rhombohedral Zn2GeHfO6 in R3, no. 146 by PBEsol -> theoretical electronic band gap 2.78 eV